DFT results

Task: estimate the DFT-r2SCAN result for Al3BS6 (P1).
Answer: formation energy from the elements -0.99 eV per atom